Calculated properties

At the r2SCAN+rVV10 level, La2Ge2Te (space group R-3m) shows a magnetic moment of 0.00 μB per atom.
According to DFT-r2SCAN, the Ni3Si2 (130) surface (space group Cmcm) (no spin) has a surface energy of 1.53 J/m².